1. Pt2PdNiSi4 [Pm]: DFT (LDA) density of states at the Fermi level 0.265 states/eV per atom
2. VW4Si10 [I4/mmm], at 8 GPa: PET-OMat-S (machine-learned potential) volume 13.0 Å³ per atom
3. HgMn3S2Te2 [P3m1]: DFT-PBEsol volume 26.1 Å³ per atom
4. CaMnN2 [P63/mmc], in the ferromagnetic phase: DFT-PBE volume 10.9 Å³ per atom
5. Sn3Si3N8 [R3]: PET-OMAD-S (machine-learned potential) elastic constant C44 66.41 GPa, Poisson's ratio (Hill average) 0.322, Vickers hardness (empirical estimate) 10.59 GPa, longitudinal speed of sound in a polycrystal 7.038 km/s, transverse speed of sound in a polycrystal 3.608 km/s, elastic Debye temperature 523.3 K
6. Mn3Fe3Sn2 [P-6m2]: DFT-PBEsol volume 13.2 Å³ per atom
7. Ca2Mg4SbBi3 [Cm]: DFT (LDA) energy of formation -0.66 eV per atom
8. CoNiGeSi [P21], -1.5% (100) biaxial strain, out-of-plane dimension fixed: MS2 (remark: doubtful: it includes the strain energy of another functional's geometry) energy relative to the unstrained cell -14.48 meV/atom